Simulation summary

Al1 Ca1 O5 Os1 [No. 15] / r2SCAN+rVV10 / volume 12 Å³/atom